First-principles data

* MgCuP (No. 129), (001) face, 12.2 Å thick layer: HSE06 computed smallest direct gap 0.925 eV